Calculated properties

LaRh2(110) (Fd-3m)/LiB3O5(100) (Pna2_1) interface / r2SCAN+rVV10 with HSE06 band edges (remark: this method failed a lab check: a barrier's change between two metals on one substrate) / n-type SBH 3.71 eV / p-type SBH 4.71 eV
Pd(110) (Fm-3m)/InSb(110) (F-43m) interface / r2SCAN+rVV10 with HSE06 band edges (remark: this method failed a lab check: a barrier's change between two metals on one substrate) / n-type SBH -0.216 eV / p-type SBH 0.305 eV